Simulation summary

r²SCAN+rVV10//rev-vdW-DF2 run on reaction Ni(iPr-dad)2(g) + 25 O3(g) → Ni(s) + 12 CO2(g) + 4 HCN(g) + 13 H2(g) + 25 O2(g) + H2O(g), iPr-dad: 1,4-diisopropyl-1,4-diazabutadiene (remark: this method missed its lab check, putting depositions too far uphill) finished: reaction energy (electronic) = -82.86 eV, Gibbs free energy change at 200 °C for gaseous reactants and products each at 1 bar = -104.60 eV, Gibbs free energy change at 300 °C for gaseous reactants and products each at 1 bar = -108.63 eV, Gibbs free energy change at 400 °C for gaseous reactants and products each at 1 bar = -112.62 eV
RPBE//rev-vdW-DF2 run on overall reaction TiI4 (g) + 3SiH3CH3 (g) → TiSi2 (s) + SiI4 (g) + 3H2 (g) + 3CH4 (g) (remark: this method missed its lab check, putting depositions too far uphill) finished: reaction energy (electronic) = -0.49 eV, Gibbs free energy change at 200 °C for gaseous reactants and products each at 1 bar = -1.69 eV, Gibbs free energy change at 300 °C for gaseous reactants and products each at 1 bar = -1.94 eV, Gibbs free energy change at 400 °C for gaseous reactants and products each at 1 bar = -2.20 eV
RPBE//rev-vdW-DF2 run on reaction Mo(PF3)6(g) + 2/3 O3(g) → Mo(s) + 2 POF3(g) + 4 PF3(g) (remark: this method missed its lab check, putting depositions too far uphill) finished: reaction energy (electronic) = -4.29 eV, Gibbs free energy change at 200 °C for gaseous reactants and products each at 1 bar = -7.94 eV, Gibbs free energy change at 300 °C for gaseous reactants and products each at 1 bar = -8.64 eV, Gibbs free energy change at 400 °C for gaseous reactants and products each at 1 bar = -9.33 eV
RPBE//rev-vdW-DF2 run on reaction MoH2Cp2(g) + 2 SiH3CH3(g) → MoSi2(s) + 12/5 CpH(g) + 24/5 H2(g) (remark: this method missed its lab check, putting depositions too far uphill) finished: reaction energy (electronic) = 0.44 eV, Gibbs free energy change at 200 °C for gaseous reactants and products each at 1 bar = -2.22 eV, Gibbs free energy change at 300 °C for gaseous reactants and products each at 1 bar = -2.70 eV, Gibbs free energy change at 400 °C for gaseous reactants and products each at 1 bar = -3.18 eV